Calculated properties

With HSE, we obtain for the (010) surface plane of Rh3Zn2Al (Cmmm, no. 65) (18.9 Å film) a density of states within about 0.2 eV of the Fermi energy of 0.270 states/eV per atom.
With GGA-PBEsol, we obtain for the (010) surface plane of NiPS (Pca21, no. 29) (11.0 Å film) a density of states within about 0.2 eV of the Fermi energy of 0.502 states/eV per atom.
Calculations on a (110) film of WRh8 (about 11 Å thick ({100} on the underlying cubic axes), with Pd for the outermost Rh) with GGA-PBEsol yield a density of states within about 0.2 eV of the Fermi energy of 0.946 states/eV per atom.
With HSE12s, we obtain for the (001) surface plane of BaSr2Pd (Cmcm, no. 63) (20.7 Å film) a density of states within about 0.2 eV of the Fermi energy of 0.640 states/eV per atom.
Calculations on the (10-10) surface plane of YZrN2 (R-3m, no. 166) (9.5 Å film) with r²SCAN yield a density of states within about 0.2 eV of the Fermi energy of 0.350 states/eV per atom.
Calculations on the (101) surface plane of Zr6C2N (P42/mnm, no. 136) (9.5 Å film) with HISS yield a density of states within about 0.2 eV of the Fermi energy of 0.413 states/eV per atom.
Calculations on the (10-11) surface plane of Ru5Ni2 (R-3m, no. 166) (11.4 Å film) with r2SCAN+SOC yield a density of states within about 0.2 eV of the Fermi energy of 1.276 states/eV per atom.
With HSE, we obtain for the (001) surface plane of CaNiSi2 (Cmcm, no. 63) (3.9 Å film) a density of states within about 0.2 eV of the Fermi energy of 0.452 states/eV per atom.
With GGA-PBEsol, we obtain for RbTmO2 (R-3m, no. 166) a density of states within about 0.2 eV of the Fermi energy of 1.542 states/eV per atom, an average electron speed at the Fermi level of 0.339 10⁵ m/s, a spin polarisation in the vicinity of the Fermi level of -100 % and a highest spin magnetic moment among all atomic sites of 1.801 μB.
Calculations on a (10-10) film of YNb2B6 (about 14 Å thick ({11-20} on the underlying hexagonal axes)) with HSE yield a density of states within about 0.2 eV of the Fermi energy of 0.165 states/eV per atom.
With HSE, we obtain for a (010) film of Sc3RhGaAl2Sn2 (about 12 Å thick ({10-10} on the underlying hexagonal axes), with Zr for the outermost Sc) a density of states within about 0.2 eV of the Fermi energy of 0.193 states/eV per atom.
Calculations on the (110) surface plane of Sr4Mg5La (P4/mmm, no. 123) (11.5 Å film) with WC yield a density of states within about 0.2 eV of the Fermi energy of 0.978 states/eV per atom.
With r²SCAN, we obtain for the (10-10) surface plane of TiCu3Al2 (P63/mmc, no. 194) (3.5 Å film) a density of states within about 0.2 eV of the Fermi energy of 0.735 states/eV per atom.
Calculations on Cr2Al (P-3m1, no. 164) with MS-PBEl yield a density of states within about 0.2 eV of the Fermi energy of 0.593 states/eV per atom and an average electron speed at the Fermi level of 4.270 10⁵ m/s.
Calculations on the (100) surface plane of Ta4CS5 (C2/m, no. 12) (21.9 Å film) with r²SCAN yield a density of states within about 0.2 eV of the Fermi energy of 0.221 states/eV per atom.
With GGA-PBEsol, we obtain for the (001) surface of YCo4Sn2Ge4 (I-42m) (12.5 Å film) (remark: doubtful: the average over energy may be far from the value at the Fermi level itself, and can even change the other way) a density of states within about 0.2 eV of the Fermi energy of 0.656 states/eV per atom.
Calculations on the (001) surface of Sc6Ag5Sn (Immm) (14.4 Å film) with HSE yield a density of states within about 0.2 eV of the Fermi energy of 0.624 states/eV per atom.
With vdW-DF-C09, we obtain for the (100) surface plane of Zr5TiC6 (C2/m, no. 12) (6.9 Å film) a density of states within about 0.2 eV of the Fermi energy of 0.181 states/eV per atom.
With LDA, we obtain for the (001) surface plane of MgBi2 (C2/m, no. 12) (8.6 Å film) (remark: doubtful) a density of states within about 0.2 eV of the Fermi energy of 0.447 states/eV per atom.
Calculations on the (001) surface of V10Co (C2/m) (11.1 Å film) with r2SCAN+rVV10 yield a density of states within about 0.2 eV of the Fermi energy of 1.138 states/eV per atom.
Calculations on Hf3ZrPd2 (P4mm) with N12-SX yield a density of states within about 0.2 eV of the Fermi energy of 0.483 states/eV per atom.
Calculations on Zr3Fe2Cu (P4/mmm, no. 123) with GGA-PBEsol yield a density of states within about 0.2 eV of the Fermi energy of 0.739 states/eV per atom.
Calculations on the (001) surface plane of Sr2FeO3 (Immm, no. 71) (12.4 Å film) with r²SCAN yield a density of states within about 0.2 eV of the Fermi energy of 0.117 states/eV per atom, a spin polarisation in the vicinity of the Fermi level of 20.96 % and a highest spin magnetic moment among all atomic sites of 3.455 μB.
Calculations on the (010) surface plane of Ti2TaRu3 (Cmmm, no. 65) (13.0 Å film) with r²SCAN yield a density of states within about 0.2 eV of the Fermi energy of 0.570 states/eV per atom.
With optPBE-vdW, we obtain for the (001) surface of CoPt2 (Cmcm) (9.5 Å film) a density of states within about 0.2 eV of the Fermi energy of 1.255 states/eV per atom, a spin polarisation in the vicinity of the Fermi level of -48.08 % and a highest spin magnetic moment among all atomic sites of 1.958 μB.
Calculations on the (100) surface of NbNiGe (Pnma) (6.2 Å film) with optB86b-vdW yield a density of states within about 0.2 eV of the Fermi energy of 1.171 states/eV per atom.
With rVV10, we obtain for MoVS4 (Cm, no. 8) a density of states within about 0.2 eV of the Fermi energy of 0.576 states/eV per atom.
With HSE, we obtain for a (111) film of Mg3Ga (about 12 Å thick, with Al for the outermost Ga) (remark: doubtful) a density of states within about 0.2 eV of the Fermi energy of 0.311 states/eV per atom.
Calculations on the (10-10) surface plane of ScNiSn (P-62m, no. 189) (18.5 Å film) with r2SCAN+rVV10 yield a density of states within about 0.2 eV of the Fermi energy of 0.485 states/eV per atom.
Calculations on the (110) surface plane of FeRhCoGa (F-43m, no. 216) (4.1 Å film) with GGA-PBEsol yield a density of states within about 0.2 eV of the Fermi energy of 0.846 states/eV per atom and a highest spin magnetic moment among all atomic sites of 2.956 μB.
With BEEF-vdW, we obtain for the (10-10) surface plane of LiYCu2P2 (P-3m1, no. 164) (13.6 Å film) a density of states within about 0.2 eV of the Fermi energy of 0.102 states/eV per atom.
Calculations on the (100) surface plane of LaCuAlSi2 (I-4m2, no. 119) (8.1 Å film) with GGA-PBEsol (remark: doubtful) yield a density of states within about 0.2 eV of the Fermi energy of 0.360 states/eV per atom.